Computed values

monoclinic ordered PdGe0.4Si0.6 in C2/m by LDA (remark: doubtful: it includes the strain energy of another functional's geometry) => E_form -0.40 eV per atom
rhombohedral Bi3AlO6 in R3 by LDA (remark: doubtful: it includes the strain energy of another functional's geometry) => E_form -1.86 eV per atom
monoclinic HfTaNb2N4 in P2/m by PBEsol => E_form -1.39 eV per atom
rhombohedral ZrAlCSi in R3m by MS2 (remark: doubtful: it includes the strain energy of another functional's geometry) => E_form -0.24 eV per atom
rhombohedral Cd3In2O6 in R3m by PBEsol => E_form -1.28 eV per atom
C3Si5 in Cmm2 by SCAN => E_form 0.50 eV per atom
tetragonal ScFe4Si2 in P42/mnm by PBE => E_form -0.49 eV per atom
rhombohedral MgPtAs2 in R3m by PBEsol (remark: doubtful: it includes the strain energy of another functional's geometry) => E_form -0.02 eV per atom
LaYAl2O6 in P4/mmm by SevenNet-l3i5+D3(BJ) (machine-learned potential) => E_form -3.37 eV per atom
tetragonal NiCu2 in I4/mmm by PBE (remark: doubtful: it includes the strain energy of another functional's geometry) => E_form 0.05 eV per atom
tetragonal YBaCuFeO5 in P4mm by PBEsol => E_form -2.19 eV per atom
Ti2N2O in Cmc21 by PBE+rVV10L => E_form -1.86 eV per atom